Calculated properties

compound  symmetry  system  method  remark  result
4H-silicon carbide  -  Si-site Os, 4H polytype, charge +2, spin 1, on the quasi-cubic site of Si, about C3v symmetry, nucleus: Os with 4 C at 1.94 Å, part of the defect and with the most spin  r2SCAN on HSE06 geometries  -  local spin population from Voronoi analysis 1.096 electrons
monoclinic HfO2  P21/c  Nb on Hf's site next to Sr on Hf's site, charge -2, spin 1/2, about C1 symmetry, nucleus: Hf with 7 O at 2.05 to 2.24 Å, 3.39 Å from the atom with the most spin  DD-PBE0 on HSE06 geometries  -  local spin population from Voronoi analysis 0.005 electrons
c-silicon  -  Mn in an interstitial position complexed with a Ga substitutional, charge +1, spin 5/2, about C3v symmetry, nucleus: Ga with 4 Si at 2.33 to 2.49 Å and 1 Mn at 2.47 Å, part of the defect, 2.47 Å from the atom with the most spin  r2SCAN on HSE06 geometries  -  local spin population from Voronoi analysis 0.067 electrons
HfZrO4  Pc  Al on Hf's site next to La on Hf's site, polar orthorhombic phase, Hf and Zr in alternate (001) planes, charge -1, spin 1/2, about C1 symmetry, nucleus: La with 8 O at 2.21 to 2.95 Å, part of the defect, 2.6 Å from the atom with the most spin  PBEsol on HSE06 geometries  this charge is never the stable one  local spin population from Voronoi analysis 0.011 electrons
diamond-cubic Ge  Fd-3m  C on Ge's site next to a vacancy of Ge, at the measured lattice, charge -1, spin 1/2, about Cs symmetry, nucleus: Ge with 4 Ge at 2.44 to 2.45 Å, 6.43 Å from the atom with the most spin  HSE  sensitive to the k-mesh  local spin population from Voronoi analysis 0.009 electrons; PAW-sphere s spin population of the atom 0.001 electrons; net p-electron spin within the atom's projector augmented-wave sphere 0.006 electrons